Simulation summary

Crystal; Symmetry; Case; Functional; Density of states within about 0.4 eV of the Fermi level [states/eV per atom]
ZrRuRhGa; F-43m; Hf substituting for Zr, 1 in 8; HSE06; 0.078